Crystal, Space group, Case, Theory, Remark, Result
Ni3AgCu4, Pmm2, "In substituting for Ag, 1 in 4", r²SCAN, -, lattice parameter a 2.590 Å; b 7.105 Å; c-axis length 5.160 Å; average of the 12 shortest interatomic distances from the doping site 2.636 Å; relative change in mean atomic volume 0.702 %
MoPt2Si3, Pmc21, -, LDA, -, density of states within about 0.4 eV of the Fermi energy 0.224 states/eV per atom
ScCuOS, R-3m, "(11-20) surface, 5.4 Å film", LDA, doubtful: it includes the strain energy of another functional's geometry, surface energy γ 1.17 J/m²
Sc5Bi3S, P63/mcm, -, MACE-MPA-0 (machine-learned potential), -, bulk modulus B0 76 GPa
Cr2TiO4, C2/c, -, PBEsol+DMFT, -, largest lasting magnetic moment of any d shell in the paramagnetic regime 3.848 μ_B; max. d-shell μ_inst 3.914 μ_B
CoPTe (010), Pca21, 5.8 Å thick layer, TM, -, ionization potential (IP) 4.94 eV
NaICl2, R-3m, -, HSE06, -, computed widest gap in the density of states around EF 2.634 eV; computed E_LUMO − E_HOMO 2.634 eV
Au2Cu2Sn3Bi (11-20), P3m1, 6.4 Å thick layer, r²SCAN, doubtful, density of states within about 0.2 eV of the Fermi energy 0.434 states/eV per atom